DFT results

crystal & space group & system & method & remark & result \\
\hline
CrSi & P21/c & -1% uniaxial strain along [100] & rSCAN & - & mean density of states in a window of roughly ±0.2 eV centred on E$_F$ 0.615 states/eV per atom \\
cubic ZrPdAuTl & F-43m, #216 & - & r2SCAN & - & mean density of states in a window of roughly ±0.2 eV centred on E$_F$ 0.401 states/eV per atom; average electron speed at the Fermi level 6.551 10⁵ m/s \\
orthorhombic Ag$_2$Se$_3$ & Immm, #71 & - & MGGAC & - & mean density of states in a window of roughly ±0.2 eV centred on E$_F$ 0.245 states/eV per atom \\
tetragonal Ta$_4$Fe$_5$Ge & P4/mmm, #123 & on the lattice of V4Fe5Ge & r2SCAN & - & mean density of states in a window of roughly ±0.2 eV centred on E$_F$ 0.540 states/eV per atom; spin polarization near the Fermi level 63.60 %; maximum local spin moment 1.346 μB \\
monoclinic Pb$_2$ZnHgTe$_4$ & P2/m, #10 & at 4.5 GPa & HSE06 & - & mean density of states in a window of roughly ±0.2 eV centred on E$_F$ 0.159 states/eV per atom \\
orthorhombic NbRuCoPt & Pmmm, #47 & +1.5% biaxial strain in the (001) plane & SCAN & - & mean density of states in a window of roughly ±0.2 eV centred on E$_F$ 0.584 states/eV per atom; average electron speed at the Fermi level 4.095 10⁵ m/s \\
trigonal Nb$_2$Mo$_2$CN$_3$ & P3m1, #156 & - & optB88-vdW & - & mean density of states in a window of roughly ±0.2 eV centred on E$_F$ 0.427 states/eV per atom \\
cubic V$_3$NiN & Pm-3m, #221 & - & r2SCAN & doubtful: a missing or small moment may come from starting with too little spin, or none & mean density of states in a window of roughly ±0.2 eV centred on E$_F$ 0.881 states/eV per atom; G$_{VRH}$ 92.07 GPa; VRH Young's modulus 245.7 GPa; C$_{11}$ 417.1 GPa; C$_{12}$ 162.1 GPa; C$_{44}$ 73.87 GPa \\
HfAu4Zn & F-43m & on the lattice of HfCu4Zn & HSE06 & - & mean density of states in a window of roughly ±0.2 eV centred on E$_F$ 0.173 states/eV per atom \\
trigonal W$_2$IrCo$_2$Si$_4$ & P3m1, #156 & - & HSE06 & - & mean density of states in a window of roughly ±0.2 eV centred on E$_F$ 0.441 states/eV per atom \\
Au5Al & P4/mmm & - & HSE06 & doubtful: it relaxed to a cell whose proportions differ from the given one's by over 8% & mean density of states in a window of roughly ±0.2 eV centred on E$_F$ 0.228 states/eV per atom \\
rhombohedral Sc$_2$FeCo$_3$ & R-3m, #166 & - & r2SCAN & - & mean density of states in a window of roughly ±0.2 eV centred on E$_F$ 0.683 states/eV per atom; spin polarization near the Fermi level -50.75 %; maximum local spin moment 2.620 μB \\
PtIr3Al4 & Im-3m & - & HISS & - & mean density of states in a window of roughly ±0.2 eV centred on E$_F$ 0.275 states/eV per atom \\
La2ZnSi & P4/mmm & - & rVV10+U & doubtful & mean density of states in a window of roughly ±0.2 eV centred on E$_F$ 0.571 states/eV per atom \\
tetragonal TiMoPt$_4$Ag$_2$ & P-4m2, #115 & on the lattice of TiMoCo4Ag2 & PBEsol & - & mean density of states in a window of roughly ±0.2 eV centred on E$_F$ 1.099 states/eV per atom \\
tetragonal Ba$_2$CaNAs & P4/mmm, #123 & on the lattice of Sr2CaNAs & PBEsol+D3 & - & mean density of states in a window of roughly ±0.2 eV centred on E$_F$ 0.251 states/eV per atom \\